Relaxed structures from a DFT study of C on As's site at the As core of the 90° Shockley partial in BAs (F-43m)

They can include metastable forms and reference structures, such as a clean host or a free molecule. Learned potentials proposed many of the starting structures, and made any amorphous part.

The defect in the dipole's cell (As287B288C, charge -1), relaxed in r2SCAN:
576
Lattice="16.5858 -16.6472 0.0114 18.557 16.6472 -0.0169 0 0 13.5337" pbc="T T T"
As 17.33 -14.204 0.022
B 19.242 -13.494 0.022
As 13.288 -11.443 0.016
As 19.156 -11.421 0.015
B 15.24 -10.738 0.017
B 21.073 -10.697 0.009
As 9.282 -8.681 0.016
As 15.205 -8.655 0.013
As 21.045 -8.641 0.006
B 17.162 -7.965 0.012
As 17.181 -5.889 0.011
B 7.256 -5.171 0.01
B 13.264 -5.174 0.007
B 19.143 -5.201 0.007
As 7.189 -3.078 0.002
As 13.342 -3.087 0.009
As 19.223 -3.131 0.006
B 3.213 -2.431 0.024
B 15.356 -2.415 0.009
As 15.575 -0.34 0.023
B 17.559 0.348 0.003
B 0.985 0.354 0.032
As 17.797 2.42 0.007
As 29.998 2.374 0.015
As 6.493 2.49 0.005
As 12.065 2.557 0.023
B 25.827 3.009 0.023
B 19.79 3.109 0.001
B 31.938 3.126 0.011
B 14.002 3.179 0.009
As 25.85 5.126 0.014
As 14.077 5.23 0.008
As 19.893 5.184 0.005
B 27.84 5.843 0.004
B 16.021 5.902 0.005
B 21.878 5.863 0.004
As 16.052 7.963 0.006
As 21.908 7.951 0.006
B 12.189 8.645 0.014
B 17.995 8.656 0.003
B 23.875 8.65 0.01
As 12.177 10.685 0.031
As 17.975 10.728 0.001
As 23.859 10.748 0.003
B 14.101 11.377 -0.005
B 19.913 11.428 0.001
As 19.836 13.506 0.001
B 15.937 14.179 -0.008
B 26.907 -2.567 0.117
As 2.988 -0.339 0.065
B 6.743 0.395 0.076
B 11.606 0.573 0.296
As 27.221 -0.577 0.427
B 9.952 0.567 0.991
As 29.488 -0.552 1.544
As 9.328 2.544 1.525
B 10.28 -5.124 1.649
As 10.304 -3.005 1.589
As 24.242 -0.42 1.584
B 20.509 0.329 1.643
B 7.364 5.975 1.64
As 14.408 -14.215 1.71
B 16.335 -13.501 1.713
As 16.238 -11.428 1.708
As 22.042 -11.393 1.691
B 12.256 -10.784 1.707
B 18.174 -10.73 1.706
As 12.237 -8.672 1.699
As 18.139 -8.658 1.702
As 23.932 -8.64 1.674
B 8.29 -7.967 1.709
B 14.213 -7.969 1.706
B 20.081 -7.959 1.699
B 25.871 -7.981 1.686
As 14.231 -5.874 1.705
As 20.098 -5.895 1.697
As 25.865 -5.945 1.689
As 8.29 -5.84 1.696
B 16.214 -5.194 1.704
B 22.047 -5.212 1.692
As 4.242 -3.105 1.718
As 16.296 -3.113 1.707
As 22.116 -3.147 1.688
B 29.699 -2.579 1.698
B 24.074 -2.49 1.706
B 6.198 -2.365 1.729
B 12.387 -2.352 1.682
B 18.286 -2.429 1.696
As 18.496 -0.357 1.682
B 33.223 0.345 1.682
B 14.697 0.366 1.726
As 14.902 2.442 1.702
As 20.758 2.393 1.678
As 3.642 2.456 1.706
B 22.805 3.019 1.653
B 28.869 2.978 1.703
B 16.867 3.123 1.7
B 5.519 3.198 1.687
B 11.179 3.311 1.684
As 22.87 5.13 1.677
As 28.828 5.117 1.694
As 16.967 5.195 1.697
As 11.204 5.315 1.691
B 24.862 5.823 1.713
B 13.142 5.94 1.698
B 18.931 5.884 1.695
As 24.878 7.946 1.702
As 13.157 7.976 1.705
As 18.967 7.961 1.696
B 15.089 8.658 1.698
B 20.926 8.654 1.695
As 15.07 10.713 1.697
As 20.91 10.739 1.695
B 16.992 11.417 1.693
B 22.863 11.453 1.696
As 16.916 13.486 1.686
B 18.827 14.197 1.69
As 18.612 16.289 1.696
B 27.801 -5.311 1.755
As 27.794 -3.285 1.801
As 12.731 -0.28 1.768
B 3.963 0.376 1.768
As 26.735 2.31 1.771
As 6.033 -0.266 1.867
B 26.187 0.28 1.937
As 9.847 -0.235 3.028
B 8.35 3.282 3.247
B 9.405 -2.297 3.29
As 32.273 -0.384 3.346
B 23.312 0.293 3.292
B 30.231 0.308 3.319
As 8.331 5.305 3.311
As 17.333 -14.204 3.404
B 19.243 -13.491 3.406
As 13.282 -11.45 3.397
As 19.153 -11.424 3.397
B 15.237 -10.744 3.397
B 21.073 -10.718 3.39
As 9.28 -8.685 3.398
As 15.204 -8.661 3.395
As 21.039 -8.662 3.388
B 11.25 -7.954 3.386
B 17.163 -7.969 3.393
B 22.97 -7.976 3.374
As 17.182 -5.892 3.392
As 22.973 -5.938 3.382
As 11.257 -5.834 3.369
B 24.913 -5.311 3.388
B 13.253 -5.159 3.397
B 19.144 -5.202 3.389
B 7.308 -5.112 3.398
As 24.926 -3.296 3.39
As 30.637 -3.207 3.409
As 13.311 -3.062 3.406
As 19.226 -3.131 3.386
As 7.296 -2.974 3.392
B 3.195 -2.435 3.401
B 15.342 -2.407 3.403
B 21.191 -2.448 3.379
As 21.36 -0.374 3.358
As 2.969 -0.342 3.414
As 15.562 -0.334 3.437
B 17.577 0.348 3.403
B 0.992 0.355 3.39
B 11.792 0.399 3.443
As 23.721 2.345 3.399
As 17.807 2.42 3.389
As 29.964 2.382 3.377
As 12.028 2.486 3.372
As 6.47 2.56 3.393
B 13.979 3.144 3.392
B 19.803 3.104 3.378
B 31.925 3.116 3.378
As 25.844 5.12 3.433
As 14.064 5.211 3.389
As 19.901 5.182 3.382
B 27.839 5.834 3.395
B 16.015 5.889 3.389
B 21.89 5.852 3.377
B 10.249 5.98 3.373
As 10.247 8.007 3.382
As 16.047 7.954 3.388
As 21.92 7.953 3.381
B 12.193 8.645 3.401
B 17.991 8.65 3.388
B 23.892 8.665 3.389
As 12.184 10.676 3.422
As 17.971 10.723 3.385
As 23.886 10.779 3.384
B 14.099 11.386 3.396
B 19.908 11.421 3.385
As 19.827 13.498 3.381
B 15.936 14.18 3.378
B 26.822 -2.591 3.51
B 25.816 3 3.475
B 6.924 0.564 3.693
As 26.5 -0.59 3.813
B 8.569 0.56 4.401
As 24.221 -0.568 4.913
As 9.189 2.526 4.925
As 10.292 -3.005 5.04
B 33.219 0.344 5.048
B 7.371 5.96 5.029
As 14.393 -14.219 5.09
B 16.326 -13.508 5.094
As 16.233 -11.433 5.091
As 22.039 -11.386 5.09
B 12.28 -10.751 5.089
B 18.17 -10.735 5.089
As 12.252 -8.655 5.079
As 18.134 -8.664 5.086
As 23.936 -8.647 5.064
B 8.289 -7.971 5.091
B 14.221 -7.96 5.085
B 20.074 -7.971 5.081
B 25.872 -7.98 5.087
As 25.87 -5.951 5.095
As 14.239 -5.872 5.083
As 20.087 -5.911 5.081
As 8.29 -5.847 5.085
B 27.805 -5.299 5.126
B 16.22 -5.193 5.084
B 22.031 -5.24 5.075
B 10.274 -5.126 5.066
As 22.082 -3.192 5.074
As 4.222 -3.125 5.085
As 16.307 -3.116 5.085
B 24.022 -2.579 5.067
B 29.657 -2.505 5.09
B 6.156 -2.37 5.082
B 18.296 -2.427 5.08
B 12.339 -2.346 5.12
As 18.504 -0.354 5.089
As 29.467 -0.413 5.06
B 20.486 0.339 5.067
B 3.843 0.371 5.12
B 14.588 0.372 5.145
As 14.891 2.44 5.091
As 20.74 2.408 5.081
As 3.638 2.461 5.088
B 16.868 3.117 5.082
B 22.76 3.077 5.08
B 28.952 3.083 5.098
B 5.522 3.216 5.09
B 11.128 3.184 5.058
As 11.174 5.246 5.062
As 16.968 5.192 5.081
As 22.854 5.162 5.083
As 28.878 5.171 5.084
B 24.848 5.847 5.102
B 13.12 5.906 5.082
B 18.935 5.877 5.078
As 13.144 7.956 5.09
As 18.968 7.954 5.078
As 24.873 7.957 5.087
B 15.084 8.639 5.08
B 20.928 8.639 5.078
As 15.07 10.694 5.079
As 20.907 10.727 5.074
B 16.99 11.414 5.076
B 22.856 11.438 5.075
As 16.92 13.488 5.072
B 18.834 14.197 5.073
As 18.629 16.29 5.061
As 27.791 -3.267 5.166
As 5.797 -0.286 5.172
As 12.503 -0.257 5.241
As 26.985 2.342 5.17
B 27.516 0.301 5.339
As 8.675 -0.265 6.405
B 9.135 -2.328 6.664
As 21.437 -0.384 6.732
As 32.35 -0.377 6.749
B 23.478 0.29 6.731
B 30.408 0.304 6.717
B 8.347 3.261 6.66
As 8.322 5.289 6.716
As 17.329 -14.205 6.789
B 19.241 -13.495 6.789
As 13.287 -11.443 6.784
As 19.155 -11.423 6.782
B 15.239 -10.738 6.784
B 21.071 -10.701 6.777
As 9.281 -8.682 6.784
As 15.204 -8.656 6.78
As 21.042 -8.647 6.774
B 11.255 -7.965 6.768
B 17.162 -7.965 6.779
B 22.978 -7.959 6.759
As 11.271 -5.856 6.75
As 17.181 -5.889 6.778
As 22.986 -5.911 6.77
B 24.931 -5.251 6.784
B 7.256 -5.172 6.777
B 13.265 -5.174 6.774
B 19.144 -5.202 6.774
As 24.96 -3.203 6.794
As 30.635 -3.222 6.767
As 7.189 -3.079 6.769
As 13.344 -3.087 6.775
As 19.226 -3.129 6.775
B 21.198 -2.453 6.767
B 3.213 -2.431 6.79
B 15.359 -2.415 6.775
As 2.988 -0.339 6.832
As 15.585 -0.341 6.791
B 17.576 0.347 6.776
B 0.985 0.353 6.8
B 6.742 0.395 6.843
As 17.803 2.419 6.778
As 23.757 2.352 6.752
As 29.995 2.375 6.786
As 6.493 2.49 6.772
As 12.065 2.558 6.789
B 25.825 3.001 6.813
B 19.796 3.105 6.777
B 31.936 3.127 6.778
B 14.004 3.179 6.775
As 25.849 5.122 6.787
As 14.077 5.23 6.775
As 19.896 5.181 6.776
B 21.883 5.849 6.783
B 27.839 5.841 6.773
B 16.022 5.902 6.772
B 10.248 5.957 6.754
As 21.911 7.943 6.777
As 10.247 7.99 6.764
As 16.053 7.962 6.773
B 12.187 8.647 6.785
B 23.876 8.647 6.779
B 17.995 8.655 6.769
As 12.175 10.688 6.806
As 17.976 10.727 6.768
As 23.859 10.746 6.77
B 14.1 11.377 6.765
B 19.914 11.426 6.767
As 19.837 13.505 6.767
B 15.936 14.178 6.762
B 26.902 -2.575 6.884
B 11.606 0.574 7.062
As 27.194 -0.581 7.211
B 9.952 0.567 7.757
As 29.479 -0.551 8.313
As 9.328 2.544 8.291
As 23.931 -8.64 8.446
B 10.28 -5.124 8.415
As 10.304 -3.006 8.355
B 12.388 -2.352 8.448
B 7.364 5.975 8.409
As 14.408 -14.215 8.478
B 16.335 -13.501 8.48
As 16.238 -11.429 8.475
As 22.042 -11.393 8.459
B 12.256 -10.784 8.474
B 18.174 -10.73 8.473
As 12.237 -8.672 8.466
As 18.139 -8.659 8.469
B 8.29 -7.967 8.477
B 14.212 -7.969 8.473
B 20.08 -7.96 8.467
B 25.87 -7.982 8.468
As 14.231 -5.874 8.472
As 20.096 -5.897 8.466
As 25.862 -5.946 8.484
As 8.29 -5.84 8.463
B 27.795 -5.3 8.531
B 16.214 -5.194 8.471
B 22.043 -5.214 8.463
As 4.243 -3.105 8.484
As 16.297 -3.113 8.474
As 22.11 -3.15 8.467
B 29.691 -2.577 8.468
B 24.065 -2.493 8.476
B 6.198 -2.365 8.495
B 18.287 -2.429 8.467
As 18.503 -0.357 8.468
As 24.219 -0.423 8.513
As 12.731 -0.28 8.533
B 20.522 0.33 8.456
B 33.226 0.345 8.453
B 3.964 0.376 8.535
B 14.698 0.366 8.491
As 14.903 2.442 8.469
As 20.76 2.394 8.465
As 3.642 2.456 8.473
B 22.804 3.019 8.491
B 28.866 2.977 8.476
B 16.867 3.123 8.468
B 5.519 3.198 8.454
B 11.179 3.311 8.45
As 22.87 5.13 8.479
As 28.827 5.116 8.464
As 16.967 5.195 8.464
As 11.204 5.315 8.459
B 24.863 5.822 8.489
B 13.142 5.94 8.465
B 18.931 5.884 8.464
As 24.878 7.946 8.471
As 13.157 7.977 8.473
As 18.967 7.961 8.463
B 15.089 8.658 8.464
B 20.927 8.654 8.463
As 15.07 10.713 8.465
As 20.91 10.739 8.461
B 16.992 11.417 8.46
B 22.863 11.453 8.462
As 16.916 13.485 8.455
B 18.828 14.197 8.457
As 18.613 16.289 8.465
As 27.779 -3.268 8.589
As 6.033 -0.266 8.634
As 26.732 2.299 8.561
B 26.175 0.267 8.77
As 9.847 -0.235 9.793
B 8.35 3.282 10.014
B 22.969 -7.971 10.144
As 11.257 -5.834 10.135
B 9.405 -2.297 10.056
As 32.269 -0.383 10.113
B 30.224 0.308 10.083
As 29.967 2.383 10.145
As 12.027 2.485 10.138
B 31.926 3.116 10.144
As 8.331 5.305 10.079
B 10.25 5.978 10.143
As 19.828 13.499 10.147
B 15.934 14.181 10.145
As 17.334 -14.204 10.171
B 19.243 -13.49 10.173
As 13.283 -11.45 10.164
As 19.154 -11.423 10.164
B 15.237 -10.743 10.164
B 21.073 -10.716 10.158
As 9.28 -8.684 10.166
As 15.204 -8.661 10.162
As 21.04 -8.659 10.156
B 11.25 -7.953 10.153
B 17.162 -7.968 10.161
As 17.182 -5.893 10.16
As 22.971 -5.93 10.155
B 24.897 -5.272 10.173
B 13.253 -5.159 10.164
B 19.141 -5.202 10.158
B 7.308 -5.111 10.164
As 24.893 -3.238 10.194
As 30.634 -3.205 10.175
As 13.31 -3.062 10.173
As 19.221 -3.135 10.156
As 7.297 -2.973 10.159
B 3.196 -2.435 10.167
B 15.341 -2.407 10.17
B 21.175 -2.449 10.157
As 21.386 -0.39 10.174
As 2.97 -0.342 10.181
As 15.557 -0.334 10.205
B 17.568 0.349 10.175
B 0.994 0.356 10.158
B 11.791 0.398 10.208
As 23.746 2.278 10.229
As 17.803 2.421 10.159
As 6.47 2.56 10.16
B 13.978 3.144 10.157
B 19.798 3.106 10.154
As 25.846 5.119 10.206
As 14.064 5.21 10.155
As 19.899 5.185 10.153
B 27.839 5.836 10.164
B 16.014 5.89 10.155
B 21.885 5.866 10.155
As 10.248 8.004 10.155
As 16.047 7.954 10.154
As 21.917 7.961 10.151
B 12.192 8.646 10.169
B 17.99 8.651 10.154
B 23.891 8.668 10.157
As 12.183 10.679 10.191
As 17.972 10.723 10.151
As 23.886 10.781 10.15
B 14.098 11.387 10.163
B 19.908 11.423 10.151
B 26.792 -2.545 10.3
B 25.817 3.002 10.263
B 23.411 0.129 10.378
B 6.925 0.564 10.46
As 26.327 -0.574 10.698
B 8.57 0.559 11.168
C 24.051 -0.629 11.686
As 9.19 2.525 11.692
As 12.253 -8.654 11.846
As 23.936 -8.644 11.831
B 20.08 -7.959 11.848
As 14.238 -5.872 11.85
As 20.097 -5.893 11.849
B 22.047 -5.207 11.842
B 10.274 -5.125 11.833
As 22.107 -3.144 11.842
As 10.291 -3.005 11.807
B 6.157 -2.369 11.849
B 18.29 -2.428 11.848
B 24.004 -2.268 11.809
As 29.441 -0.415 11.811
B 20.465 0.332 11.839
B 33.22 0.345 11.813
As 20.74 2.404 11.848
B 16.862 3.119 11.848
B 22.765 3.085 11.845
B 11.129 3.182 11.825
As 11.175 5.242 11.829
As 16.965 5.193 11.847
As 22.853 5.165 11.849
B 13.121 5.905 11.847
B 18.93 5.881 11.845
B 7.371 5.962 11.796
As 18.966 7.957 11.844
B 15.084 8.639 11.846
B 20.925 8.648 11.844
As 15.071 10.695 11.845
As 20.906 10.732 11.841
B 16.991 11.415 11.842
B 22.856 11.44 11.842
As 16.921 13.488 11.837
B 18.835 14.198 11.839
As 18.629 16.291 11.827
As 14.395 -14.218 11.856
B 16.328 -13.506 11.861
As 16.235 -11.431 11.858
As 22.039 -11.385 11.857
B 12.282 -10.749 11.855
B 18.173 -10.731 11.856
As 18.138 -8.658 11.854
B 8.289 -7.969 11.858
B 14.221 -7.959 11.852
B 25.87 -7.971 11.853
As 25.865 -5.937 11.86
As 8.29 -5.846 11.852
B 27.802 -5.292 11.891
B 16.219 -5.193 11.851
As 27.782 -3.259 11.928
As 4.223 -3.124 11.851
As 16.304 -3.117 11.852
B 29.65 -2.504 11.852
B 12.338 -2.346 11.886
As 18.492 -0.355 11.858
As 5.798 -0.286 11.939
B 3.844 0.372 11.887
B 14.581 0.372 11.911
As 14.887 2.44 11.857
As 26.999 2.352 11.937
As 3.638 2.462 11.855
B 28.959 3.087 11.864
B 5.522 3.217 11.857
As 28.882 5.174 11.85
B 24.847 5.854 11.868
As 13.145 7.955 11.855
As 24.872 7.96 11.853
As 12.499 -0.257 12.007
B 27.484 0.31 12.107
As 8.676 -0.265 13.172
B 23.605 0.132 13.151
B 9.135 -2.328 13.431
As 23.787 2.283 13.448
B 8.347 3.261 13.426
B 11.256 -7.964 13.535
B 22.98 -7.95 13.524
As 11.271 -5.855 13.517
As 22.992 -5.898 13.53
B 24.924 -5.204 13.528
As 30.635 -3.221 13.528
As 24.945 -3.127 13.515
B 21.187 -2.45 13.525
As 21.462 -0.397 13.463
As 32.346 -0.376 13.509
B 30.4 0.301 13.47
As 8.323 5.289 13.482
B 10.249 5.955 13.517
As 10.248 7.988 13.524
